Formula & System & Method & Remark & Reaction energy of filling the O vacancy (negative if favourable) (from ½F2, charge 0 when empty and +1 when filled, Fermi level at the conduction band minimum) [eV] & Reaction energy of filling the O vacancy (negative if favourable) (from ½F2, charge +2 when empty and +1 when filled, Fermi level at the conduction band minimum) [eV] \\
\hline
O-site F in amorphous In-Zn mixed oxide ([In]:[Zn] = 2:1) & O site, d(O–In) = 2.05, 2.10, 2.20, 2.34 Å in the pristine structure & DD-PBE0 & a learned potential made the glass; not checked against measurements; one site in one model & -4.86 & -3.73 \\